the aqueous equilibrium [Cu(C2H4NO2)(H2O)4]⁺ + C2H4NO2⁻ ⇌ [Cu(C2H4NO2)2(H2O)2] + 2 H2O (ligand, in any protonation state: glycinate) was studied in ωB97M-V/SMD//B3LYP-D4 with 12 explicit outer waters (remark: this method missed its lab check; the method's mean absolute error on like measurements is 2.5 log units), where its decadic logarithm of the complexation constant at 25 °C equals 9.2 and its standard reaction Gibbs energy at 25 °C equals -52.7 kJ mol⁻¹.
Within rev-vdW-DF2, an ordered monolayer of the carboxylic acid C11H5F17O2 (R-COOH → RCOO* + ½ H2, R = 1H,1H,2H,2H-perfluorodecyl) on pristine (110) facet of Cu (Γ = 3.72 molecules nm⁻², 2/cell) (remark: not checked against measurements; a thicker slab binds a little more weakly) is found to have a SAM formation energy per molecule vs the unfunctionalized surface and gas-phase precursor (negative if exothermic) of -1.67 eV and a SAM formation energy per area vs the unfunctionalized surface and gas-phase precursor (favorable when negative) of -6.2 eV/nm².
A N–vacancy defect pair (N(S)–v(S)) in 2H-MoS2 (2H polytype, at the measured lattice, charge 0, Cs but nearly C3v symmetry, local vibrational mode: the highest of 3) was studied in RPBE, where its ν_harm equals 672 cm^-1.
Within HSE06, a Hf vacancy defect in HfZrO4 (space group Pc) (total magnetic moment 1 μB for q = -1 and 0 μB for q = -2) (remark: such values missed their lab check) is found to have a Franck–Condon relaxation energy in charge state -1 after a vertical transition from charge state -2 of 1.49 eV, a Huang–Rhys factor for lattice relaxation after the charge-state change -2 → -1, evaluated in charge state -1 of 36, an effective phonon energy ħΩ in charge state -1, along the -1/-2 configuration coordinate of 37 meV, a Franck–Condon relaxation energy in charge state -2 after a vertical transition from charge state -1 of 1.59 eV, a Huang–Rhys factor for lattice relaxation after the charge-state change -1 → -2, evaluated in charge state -2 of 36 and an effective phonon energy ħΩ in charge state -2, along the -1/-2 configuration coordinate of 40 meV.
Within rev-vdW-DF2 on r2SCAN+rVV10 geometries, the reaction Si-Si + H2 → Si-H + H-Si of one molecule with one Si-Si bond in a-SiOₓ (x = 1.5, Si44O66 model) (single bond picked as typical, 2.34 Å, attacked Si with 2 O and 2 Si, leaving Si with 4 Si, bond angles to it 96°, 97° and 104°) (remark: not checked against measurements; the glass is a bond-switching model) is found to have an energy of the unreacted molecule adjacent to the bond vs. the isolated molecule and guest-free glass of 0.40 eV.
Within r2SCAN+rVV10, antipolar orthorhombic Pbca Hf0.25Zr0.75O2 with an yttrium cation fraction of 12.5% and a compensating oxygen-vacancy concentration of 3.12% of O sites (0 GPa, Zr21Hf7Y4O62 quasirandom supercell, single configuration) is found to have an effective coordination number around O of 3.4 and a mean O bond length of 2.148 Å.
Ge–Ge bond scission by aqueous HF2⁻ in Ge(SiH3)2(OH)-GeH3 (SiGe cluster model) (reactants plus 3 explicit H2O, etchant conc. 1 M, direct non-adduct route) was studied in ωB97M-V/SMD//B3LYP-D4 (remark: this method missed its lab check), where its G(intermediate) − G(separated reactants) at 25 °C (bond broken, new group on the center) equals 115.8 kJ mol⁻¹, its Gibbs free energy of the second transition state (H transfer) relative to the separated reactants at 25 °C equals 125.8 kJ mol⁻¹ and its G(product complex) − G(separated reactants) at 25 °C equals 7.2 kJ mol⁻¹.
A Zn atom (bonded to 4 O; 3.42 Å from the defect) at an O vacancy (charge +2; the missing O was bonded to 1 Ga and 3 Zn; nearest metals Zn at 2.2 Å, Zn at 2.3 Å, Zn at 2.3 Å, Ga at 2.7 Å and Zn at 3.2 Å) in amorphous In-Ga-Zn oxide (In:Ga:Zn = 1:1:2) was studied in LAK on r2SCAN geometries (remark: such values missed their lab check; a learned potential made the glass), where its QCC C_Q for Zn-67 equals 22.2 MHz.
Within LAK on r2SCAN geometries, Zn2SnO4 (P4122) with Mo at 3.1×10²¹ cm⁻³ on 25% of Sn sites (periodic neutral impurities, r2SCAN lattice of the undoped host, spin-orbit coupling neglected) (remark: not checked against measurements; other states lie between the host-like edges) is found to have a calculated ΔEg on doping (host-like band edges) of 0.296 eV.
Within optB88-vdW//rev-vdW-DF2, the reaction SiCH3* + H* → CH4* + Si* on Si-terminated HfSi(210) (axes b < c < a) (remark: not checked against measurements) is found to have a ΔE of reaction with adsorbates at infinite separation of -0.41 eV.
Within r2SCAN+rVV10, (Ca, Si) co-doped layered hexagonal Al0.67Sc0.33N with 8.33% Ca and 8.33% Si on the cation sites, layers held flat (0 GPa, Al24Sc16Si4Ca4N48 quasirandom supercell, single configuration) is found to have an effective coordination number around Ca of 4.9, a mean Ca bond length of 2.280 Å, an effective coordination number around N of 4.2 and a mean N bond length of 2.007 Å.
Within TASK on r2SCAN geometries, I-substituted SnO2 (P42/mnm, O-site dopant fraction x = 3.12%, N_I = 1.7×10²¹ cm⁻³) (periodic neutral doping, host r2SCAN lattice, single mirror plane at the site, without spin-orbit coupling) (remark: the same calculation in HSE06 missed its lab check; the host is distorted throughout the cell; another form is close in energy, and other methods may prefer it; the Fermi level is uncertain) is found to have an EF − E_VBM of 4.266 eV and an energy upshift ΔE of the fundamental absorption edge of 1.850 eV.
Within r2SCAN, F on the O site in hexagonal La2O3 (space group P-3m1) (O site, CN = 6 (La), d_avg = 2.73 Å, M = 0 μB (q = +1), 1 μB (q = 0)) (remark: from an extrapolated curve; such values missed their lab check) is found to have a Franck–Condon relaxation energy in charge state 0 after a vertical transition from charge state +1 of 0.73 eV and a Huang–Rhys factor for lattice relaxation after the charge-state change +1 → 0, evaluated in charge state 0 of 22.
Within r2SCAN, C at the Au Σ11 (113) symmetric tilt GB with [1-10] tilt axis (fcc) (areal solute density 1/0.71 nm⁻²) (remark: not checked against measurements) is found to have an EFS^seg (interstitial site in bulk Au, solute unmoved by the cleavage, negative = binding) of -1.13 eV.
Within BEEF-vdW on rescaled rev-vdW-DF2 geometries, subsurface interstitial F under the Mo(100) surface (the most weakly bound atom of an adsorbed layer of 10.1 F atoms/nm² (8 per cell), with the others left on the surface, most stable site 2.15 to 4.3 Å deep) (remark: the same calculation in rev-vdW-DF2 missed its lab check on pure metals) is found to have a ΔE relative to on-surface F of 5.57 eV.
Within LC-ωPBE-D3(BJ)/SMD//B3LYP-D4, the aqueous oxidation of the Si-Si bond of SiF-Si at a corner of a ten-atom cage cut from silicon and capped with H, as on a (111) face (a cluster model of silicon) by H2SO5 (3 further explicit waters, etchant at 1 mol/L, its parts already together, one-step oxidation) (remark: this method missed its lab check) is found to have a relative Gibbs energy of the pre-reactive complex (25 °C, separated reactants as zero) of 22.4 kJ mol⁻¹, a ΔG‡ relative to separated reactants for 2 Si-O bonds forming, Si-Si bond breaking, O-O bond breaking and 2 H transfers, 25 °C of 128.1 kJ mol⁻¹ and a G(product complex) − G(separated reactants) at 25 °C of -473.1 kJ mol⁻¹.